Computed values

Within PBE, A-type La2O3 (at a (0001) biaxial strain of +1%) is found to have an a-axis lattice constant of 3.977 Å and a unit-cell edge length c of 6.108 Å. In experiments on unstrained La2O3 (D5_2 type, P-3m1), a = 3.94, c = 6.14 Å.
Within PBE+D3, a (11-20) slab of CdMgSTe (space group P3m1, #156) (film thickness 6.5 Å) (remark: doubtful: it includes the strain energy of another functional's geometry) is found to have a surface formation energy of 0.48 J/m².
Within r2SCAN+rVV10, the (100) surface of PtPdGeSi (space group Pmn21) (5.4 Å film) is found to have a DOS within ~0.2 eV of EF of 0.460 states/eV per atom.
beta-GaAlO3 (space group C2/m, #12) was studied in PBE, where its V/N equals 10.2 Å3/atom.
A two-dimensional (2D) nanosheet of In3TeSeS (space group Cm, #8) (number of layers: 1) was studied in LDA, where its computed energy band gap equals 1.45 eV.
A (110) slab of TiMo4 (space group I4/m, #87) (film thickness 15.0 Å) was studied in LDA, where its DOS within ~0.2 eV of EF equals 0.781 states/eV per atom.
Within PET-MAD-S 1.6 (machine-learned potential), Rb2MgZnH6 (space group Fm-3m, #225) is found to have a ΔEf of -0.19 eV/atom.
A two-dimensional (2D) nanosheet of gray As (space group R-3m, #166) (thickness of 2 layers) was studied in LDA, where its ionisation energy equals 4.29 eV.